| crystal | symmetry | system | functional | remark | result | experiment |
|---|---|---|---|---|---|---|
| InAlTe3 | Cc | - | hybrid DFT (HSE06) | - | electron effective mass 0.26 m0 | - |
| (110) CdSn$_{3}$Te$_{4}$ surface | P4/mmm | 9.3 Å thick film | DFT (r2SCAN) | - | calculated VBM–CBM gap 0.0 eV | CdSn3Te4 (rock salt, Fm-3m): optical gap = 0.8 eV (film, 298 K, direct, approximate, optical transmission) |
| (101) Y$_{5}$PdCu$_{4}$ surface | P4/mmm | 10.1 Å thick film | DFT (r2SCAN) | - | near-Fermi-level density of states (DOS, window half-width ≈ 0.2 eV) 0.656 states/eV per atom | - |
| Ag$_{2}$PO$_{4}$ | Fddd | arsenic on the phosphorus site, 1-in-6 replacement | DFT (r2SCAN) | doubtful: it includes the strain energy of another functional's geometry | ΔE$_{sub}$ 4.0 eV | - |
| (10$\bar{1}$0) SrAu$_{2}$Cu surface | R$\bar{3}$m | 3.8 Å thick film | r²SCAN+SOC | doubtful | near-Fermi-level density of states (DOS, window half-width ≈ 0.2 eV) 0.573 states/eV per atom | - |
| Rb$_{2}$NaAsF$_{6}$ | Fm$\bar{3}$m | magnesium on the sodium site, 1-in-4 replacement | DFT (r2SCAN) | - | a 8.617 angstrom; average distance from the dopant site to its 6 nearest neighbors 1.992 angstrom; atomic volume change ΔΩ/Ω$_{0}$ -0.410 % | - |
| HfZrCu$_{6}$ | Pmm2 | neutral copper monovacancy (site 4 of 4), supercell size: 32 atoms | DFT-PBEsol | - | near-Fermi-level density of states (DOS, window half-width ≈ 0.4 eV) 0.514 states/eV per atom | - |
| SrPtSb | P$\bar{6}$m2 | neutral antimony monovacancy, 24-atom supercell, referenced to the pure elements | DFT-PBEsol | - | formation energy 3.1 eV | - |
| HfNbSn$_{2}$S$_{8}$ | Pm | - | HSE06+D3(BJ) | - | calculated VBM–CBM gap 0.0 eV | - |
| ScCoC$_{2}$ | - | slab model of the (100) surface, ~12 Å thick, outermost Co replaced by Ir | DFT (r2SCAN) | - | WF 4.4 eV | - |
| Ti$_{6}$Ir$_{7}$Al$_{16}$ | Fm$\bar{3}$m | iron on the iridium site (site 2 of 2), 1-in-7 replacement | HISS | - | near-Fermi-level density of states (DOS, window half-width ≈ 0.4 eV) 0.226 states/eV per atom; spin polarisation near the Fermi level -8.06 %; net μ$_{spin}$ per cell 1.819 Bohr magnetons; largest atomic spin magnetic moment 2.498 Bohr magnetons | - |
| VPd2Ag | P4/mmm | (110) surface, 5.9 Å film | DFT-PBEsol | - | WF 4.7 eV | - |
| ZrIrRhIn | I-4m2 | Ni substituting for Ir, 1 in 8 | DFT (r2SCAN) | - | near-Fermi-level density of states (DOS, window half-width ≈ 0.4 eV) 0.354 states/eV per atom | - |
| (11$\bar{2}$0) SrCuGe surface | P$\bar{6}$m2 | 10.4 Å thick film | r²SCAN+D3(BJ)+SOC | doubtful: it includes the strain energy of another functional's geometry | surface energy per unit area 1.2 J/m² | - |
| W2Pt2AgAu | Imma | - | EAM (force field) | - | bulk modulus B 149 GPa | - |
| Bi3SbS6 | Cmc21 | - | N12 | - | orientationally averaged electronic relative permittivity ε$_{r}$,∞ 10.78; n$_{∞}$ (orientational average) 3.283 | - |
| (110) Ta$_{2}$MoGa surface | P4/mmm | 7.0 Å thick film | DFT-PBEsol | - | surface energy per unit area 2.2 J/m² | - |
| AgCuO$_{2}$ | P6$_{3}$/mmc | neutral hydrogen interstitial, supercell size: 32 atoms | r²SCAN+rVV10 | - | largest atomic spin magnetic moment 0.986 Bohr magnetons | - |
| Nb$_{2}$PtGa$_{3}$ | P6$_{3}$/mmc | neutral platinum monovacancy, 36-atom supercell, referenced to the pure elements | DFT-PBEsol | - | formation energy 2.1 eV | - |
| ScZr$_{3}$In$_{3}$ | - | slab model of the (0001) surface, thickness: approx. 12 Å, indexing: ordered cell, substitution: Al for outermost In | DFT-PBEsol | - | average nearest-neighbour interatomic distance 2.942 angstrom; thickness t measured between outermost atomic centres 9.704 angstrom; nearest-neighbour distance from a substitution site to the rest of the slab 2.884 angstrom | - |
| LaB$_{2}$C | R$\bar{3}$m | neutral lanthanum monovacancy (3-fold site), supercell size: 48 atoms | hybrid DFT (HSE06) | - | near-Fermi-level density of states (DOS, window half-width ≈ 0.4 eV) 0.238 states/eV per atom | - |
| baddeleyite-type HfO$_{2}$ | - | rhodium on the hafnium site, 1-in-8 replacement | DFT-PBEsol | - | calculated HOMO-LUMO gap 0.066 eV | - |
| Hf$_{10}$ZrTiSn$_{4}$Ge$_{2}$ | Imm2 | - | DFT-PBEsol | - | near-Fermi-level density of states (DOS, window half-width ≈ 0.4 eV) 0.507 states/eV per atom; Hf$_{5}$ZrSn$_{2}$Ge–Hf$_{5}$TiSn$_{2}$Ge mixing energy (Amm2 endmembers as reference) 2.656 meV/atom | - |
| Li3H3N2 | Pm | neutral N interstitial, 32-atom cell | r²SCANh | - | calculated largest gap near E$_{F}$ 2.286 eV; calculated HOMO-LUMO gap 2.286 eV; net μ$_{spin}$ per cell 1 Bohr magnetons; largest atomic spin magnetic moment 0.388 Bohr magnetons | - |